First-principles data

## zinc-blende gallium phosphide, Pt_Ga, spin magnetic moments of 2 and 3 μB in charge states +1 and 0, respectively
DD-r2SCAN results
remark: the spin is unsure; such barriers missed their lab check, and real ones can be far lower
nonradiative hole capture barrier in the Marcus approximation, charge state 0 before capture: 0.10 eV

## C in Fd-3m, Mg on C's site next to Sn on C's site, charge -1, spin 1/2, about C1 symmetry, nucleus: C with 4 C at 1.47 to 1.57 Å, 2.38 Å from the atom with the most spin
r2SCAN on HSE06 geometries results
remark: in a test radical the isotropic part was over 25% off the all-electron value
¹³C isotropic hyperfine parameter a_iso: 18.1 MHz
dipolar ¹³C hyperfine coupling constant T (A∥ = a_iso + 2T): 1.31 MHz

## wurtzite AlN in P63mc, Si on Al's site next to a vacancy of Al, charge -1, spin 1/2, about C1 symmetry, nucleus: Al with 4 N at 1.86 to 1.89 Å, 1.88 Å from the atom with the most spin
DFT-HSE06 results
²⁷Al CQ: -4.41 MHz
quadrupolar asymmetry parameter ηQ: 0.89
atomic spin population (Voronoi partitioning): 0.003 electrons
s-orbital spin population in the atom's PAW sphere: -0.003 electrons
net p-electron spin within the atom's projector augmented-wave sphere: -0.005 electrons
atomic d spin population ρd (PAW sphere): 0.005 electrons

## aluminum in No. 225, vacancy-mediated migration of tungsten, on the Al sublattice, in a pair with one Al vacancy
optB86b-vdW on r2SCAN geometries results
remark: the same calculation in r2SCAN missed its lab check on differences between solutes
diffusion activation energy at the equilibrium vacancy concentration: 2.91 eV
diffusion activation energy at constant vacancy concentration: 2.38 eV

## pristine RuAl (110) facet, C atom (bonded to O and 2 C) of intact adsorbed phenol, areal coverage of 1.00 per square nanometer
PBEsol ΔSCF on r2SCAN+rVV10 geometries results
remark: not checked against measurements
core-level C 1s binding-energy shift (relative to C bonded to O and 2 C in gaseous phenol, after adding the adsorbate-free surface's work function): -1.45 eV

## iridium monosilicide in No. 62, vacancy-mediated migration of rhenium, replacing iridium, paired with an iridium vacancy, b the shortest and c the longest axis
PBEsol on r2SCAN geometries results
remark: not checked against measurements
solute–vacancy binding energy (positive = attractive): 0.10 eV

## bixbyite In2O3 in Ia-3, interstitial N, net spin 0 μB at charge +3 and 1 μB at charge +2
HISS results
generalized coordinate change ΔQ, charge states +3/+2: 4.30 amu^½ Å
max. atomic displacement, +3/+2: 0.60 Å

## reaction Ru(EtCp)(dmpd)* + O* → Ru(CH3C(CH2)CHC(CH2)CH2)(EtCp)* + OH* on Ru(10-15), dmpd: 2,4-dimethylpentadienyl
harmonic transition-state theory on optB88-vdW//rev-vdW-DF2 results
remark: the same calculation in rev-vdW-DF2 missed its lab check on barriers; an adsorbate's ring lies on the surface, and has nearly left its metal; the barrier may be far too high, as the path may not begin at the reactant's lowest pose
log10(k_rev/s⁻¹) at 300 °C, per site at unit coverages: -12.2

## wurtzite gallium nitride in No. 186, Mn_Ga–Sc_Ga pair, charge 0, spin 2, about Cs symmetry, nucleus: Ga with 4 N at 1.94 to 1.95 Å, 3.13 Å from the atom with the most spin, mean of 2 alike
DD-PBE0 on HSE06 geometries results
remark: the isotropic part lacks core polarization
isotropic hf interaction constant a of ⁶⁹Ga: 15.0 MHz
⁶⁹Ga anisotropic hyperfine parameter b (A∥ = a + 2b): 0.92 MHz

## aqueous cleavage of the Sn-O bond of Sn(OH)3-OIn(OH)2(H2O) (a cluster model of an oxide of In, Ga, Zn or Sn, such as IGZO or ITO) by H2O2 (keeping its O-O bond), 3 additional explicit H₂O, etchant at 1 mol L⁻¹, path starting with binding of the new group at the metal center
LC-ωPBE-D3(BJ)/SMD//B3LYP-D4 results
remark: this method missed its lab check; the change with temperature is unreliable; the metal has fewer neighbors than in many solids, so may react far more easily than its film; the metal may hold too few waters; ωB97M-V's barriers on metals are below measured ones; forms with a further bridge, which can be much lower, were left out
decadic logarithm of the Eyring–Polanyi rate per bond in s⁻¹ at 80 °C with etchant at 1 mol dm⁻³: 5.3

## AlAs (F-43m) with 6.25% of the Al atoms replaced by Mg (1.4×10²¹ cm⁻³), regularly spaced neutral dopants, constrained to the pristine r2SCAN cell, no SO coupling
TASK on r2SCAN geometries results
remark: not checked against measurements
EV(doped) − EV(undoped) with the host cores aligned: 0.111 eV
spectral weight PKm(k) of the valence band edge state: 93 %
Mg character of the VBM: 0.9 %
EC(doped) − EC(undoped) with the host cores aligned: 0.094 eV
conduction-band-edge spectral weight after doping: 98 %
Mg character at the bottom of the conduction band: 0.9 %

## dissociation of adsorbed SiHC(CH₃)(NCH₃)₂ into adsorbed SiC(CH₃)(NCH₃)₂ and H on Ni/Si-terminated NiSi(010) (b < a < c setting)
harmonic transition-state theory on rev-vdW-DF2 results
remark: this method missed its lab check on barriers; the surface itself rearranges; a pose that displaces a surface atom is lower
log10(k_rev/s⁻¹) at 300 °C, per site at unit coverages: 9.1

## the reactant complex of the gas-phase abstraction CrO2Cl2 + CH3 → CrO2Cl + CH3Cl, doublet
ωB97X-D3(BJ) results
Cr-Cl bond length (bond that breaks during the reaction): 2.10 Å
Mayer bond index of the Cr-Cl bond that the reaction cleaves: 1.04
separation of the carbon and chlorine atoms between which the reaction forms a bond: 3.33 Å
MBO(C–Cl) for the bond formed during the reaction: 0.02

## monoclinic hafnium oxide, Ca_Hf–S_O pair, charge +2, at a 3-fold site of O, C1 symmetry, atom: the defect's S, with 2 O, 4 Hf and 1 Ca as neighbours
DFT-r2SCAN results
largest wavenumber from the one-atom partial Hessian (rest of the lattice frozen): 543 cm-1
second-highest vibrational wavenumber from the single-atom partial Hessian (all other atoms frozen): 477 cm-1
Einstein-oscillator wavenumber ν̃_E for one atom vibrating along its axis of smallest force constant in an otherwise rigid lattice: 400 cm-1

## reaction SiH₃CH₃* → SiH₂CH₃* + H* on Co/Si-terminated CoSi(100) precovered with 1.9 (Cp) per nm², simulation cell of 1.56 nm² in the surface plane
rev-vdW-DF2 results
remark: not checked against measurements; it may split as it lands
energy change of the surface reaction, each species adsorbed on its own: -0.35 eV

## rock salt ZnO with Na on 8.33% of the cation sites and Ga on 8.33% of the cation sites, stress-free, one quasi-random Zn40Na4Ga4O48 cell
DFT-PBEsol results
remark: the same calculation in r2SCAN+rVV10 missed its lab check
E − Ewz: 133.4 meV per formula unit